{"compound": "[Au(NH2OH)(OH)](aq)", "system": "linear, singlet, ligand bound by 1 amine N, protonated at O on N; ligand, in any protonation state: hydroxylamine", "method": "ωB97M-V/SMD//B3LYP-D4 with no outer waters", "highest occupied MO energy [eV]": -9.547, "LUMO level (possibly a diffuse orbital) [eV]": 1.064, "solvation energy ΔE_solv in implicit solvent [kJ mol⁻¹]": -90.1, "dipole moment [D]": 8.35}
{"compound": "[Co(C3H4N2)2(H2O)4]3+ in water", "system": "octahedral, singlet, ligand bound by 2 ring N, protonated at ring N ×2; ligand, in any protonation state: imidazole", "method": "ωB97M-V/SMD//B3LYP-D4 with no outer waters", "highest occupied MO energy [eV]": -9.666, "LUMO level (possibly a diffuse orbital) [eV]": -1.021, "solvation energy ΔE_solv in implicit solvent [kJ mol⁻¹]": -1682.1, "μ about the COM [D]": 10.68}
{"compound": "aqueous species MoO2(C6H4O2)(C6H5O2)(H2O)⁻", "system": "distorted octahedral, singlet, ligand bound by 3 phenolic O, protonated at phenolic O; ligand, in any protonation state: catecholate", "method": "ωB97M-V/SMD//B3LYP-D4 with no outer waters", "highest occupied MO energy [eV]": -7.847, "LUMO level (possibly a diffuse orbital) [eV]": 0.191, "solvation energy ΔE_solv in implicit solvent [kJ mol⁻¹]": -235.2, "μ about the COM [D]": 9.07}
{"compound": "aqueous species Sn(C3H2O4)(OH)3(H2O)⁻", "system": "distorted octahedral, singlet, ligand bound by 2 carboxyl O; ligand, in any protonation state: malonate", "method": "ωB97M-V/SMD//B3LYP-D4 with no outer waters", "highest occupied MO energy [eV]": -10.075, "LUMO level (possibly a diffuse orbital) [eV]": 0.403, "solvation energy ΔE_solv in implicit solvent [kJ mol⁻¹]": -314.1, "μ about the COM [D]": 10.21}
{"compound": "aqueous [La(C2H4NO2)(OH)(H2O)7]⁺", "system": "tricapped trigonal prismatic, singlet, ligand bound by 1 carboxyl O; ligand, in any protonation state: glycinate", "method": "ωB97M-V/SMD//B3LYP-D4 with no outer waters", "highest occupied MO energy [eV]": -9.794, "LUMO level (possibly a diffuse orbital) [eV]": 0.402, "solvation energy ΔE_solv in implicit solvent [kJ mol⁻¹]": -409.4, "μ about the COM [D]": 11.61}
{"compound": "aqueous species WO3(C2H4NO2)(C2H5NO2)⁻", "system": "distorted octahedral, singlet, ligand bound by 1 amine N and 2 carboxyl O, protonated at amine N; ligand, in any protonation state: glycinate", "method": "ωB97M-V/SMD//B3LYP-D4 with no outer waters", "highest occupied MO energy [eV]": -9.907, "LUMO level (possibly a diffuse orbital) [eV]": 0.878, "solvation energy ΔE_solv in implicit solvent [kJ mol⁻¹]": -450.6, "μ about the COM [D]": 22.22}
{"compound": "aqueous [CrO2(C4H5O6)(OH)]", "system": "tetrahedral, singlet, ligand bound by 1 alcohol O, protonated at alcohol O and carboxyl O ×2; ligand, in any protonation state: L-tartrate", "method": "ωB97M-V/SMD//B3LYP-D4 with no outer waters", "highest occupied MO energy [eV]": -10.564, "LUMO level (possibly a diffuse orbital) [eV]": -1.536, "solvation energy ΔE_solv in implicit solvent [kJ mol⁻¹]": -107.8, "dipole moment [D]": 11.59}
{"compound": "aqueous species Sr(C6H4O2)(OH)(H2O)6⁻", "system": "distorted capped square antiprismatic, singlet, ligand bound by 2 phenolic O; ligand, in any protonation state: catecholate", "method": "ωB97M-V/SMD//B3LYP-D4 with no outer waters", "highest occupied MO energy [eV]": -6.998, "LUMO level (possibly a diffuse orbital) [eV]": 0.547, "solvation energy ΔE_solv in implicit solvent [kJ mol⁻¹]": -314.2, "μ about the COM [D]": 6.36}